r2SCAN+rVV10 with HSE06 band edges gives tetragonal AgTaF$_6$(110) on a cubic Si(110) substrate a valence offset (film less substrate) of -2.61 eV and a conduction offset (film less substrate) of 1.47 eV.
r2SCAN+rVV10 with HSE06 band edges predicts that orthorhombic SiSe$_2$(010) on an α-CdP$_2$(100) substrate has a valence offset (film less substrate) of -1.55 eV and a conduction offset (film less substrate) of -1.01 eV.
r²SCAN gives δ′-SrSiO3 in P21/c a work of adhesion to Pd(001) by r2SCAN of 0.56 J/m², an energy of the interface with Pd(001) by r2SCAN of 2.06 J/m² and a wetting ratio with Pd(001) by r2SCAN of 0.16.
r2SCAN+rVV10 with HSE06 band edges gives pyrochlore La$_2$Zr$_2$O$_7$(110) on a tetragonal Si$_3$Ge(112) [diamond structure (110)] substrate a valence offset (film less substrate) of -3.49 eV and a conduction offset (film less substrate) of 1.24 eV.
r2SCAN+rVV10 gives a tetragonal CuInS$_2$(110)/orthorhombic La$_3$TaO$_7$(001) stack a shortest distance across of 2.04 Å and an interface dipole of 1.69 eV.
r2SCAN+rVV10 gives a bcc Li(100)/tetragonal Ir$_3$Si(001) stack a work of separation of 3.37 J/m², a shortest distance across of 2.41 Å and a contact potential of -2.28 eV.
r2SCAN+rVV10 with HSE06 band edges gives trigonal MgI$_2$(0001) on an orthorhombic KCuO$_2$(010) substrate, lattice match 2 a valence offset (film less substrate) of -2.17 eV and a conduction offset (film less substrate) of -0.978 eV.
r2SCAN+rVV10 predicts that an orthorhombic AuSn$_4$(110)/zinc-blende BeTe(110) stack (remark: this method failed a lab check: work of separation) has a work of separation of 0.437 J/m².